Within r2SCAN+SOC, tetragonal O$_5$TiW [I4mm] (at a pressure of 9 GPa) is found to have a volume of 16.2 Å³/atom. Within revPBE, tetragonal Si$_2$SnSr [P4/mmm] (at a pressure of 0.5 GPa) is found to have a volume of 23.4 Å³/atom.